With HSE06@PBE, we obtain for ordered Cd0.5Zn0.5Te [P3m1, #156] a calculated smallest direct gap of 1.573 eV.

With PBEsol, we obtain for PtSiS [Pca21] a calculated smallest direct gap of 1.759 eV.

With TPSSh, we obtain for Mg2Hg4SSe5 [P3m1] a calculated smallest direct gap of 0.348 eV.

With HSE06+D3, we obtain for C10H6Se2 [P-1, #2] ((001)-plane biaxial strain: -1%) a calculated smallest direct gap of 3.188 eV.

With HSE06, we obtain for Al8AsP3Sb4 [C2] a calculated smallest direct gap of 1.805 eV.

Calculations on Hf4SnS3Se7 [P3m1, #156] (under uniaxial strain of -1.6% in the [1-100] direction) with PBE0 yield a calculated smallest direct gap of 2.474 eV.

With HSE06, we obtain for La4InGa3O12 [P-1] a calculated smallest direct gap of 5.098 eV.

With PBEsol, we obtain for Ba2TiGeO6 [P4/mmm] (on the lattice of Ba2ZrGeO6) a calculated smallest direct gap of 1.885 eV.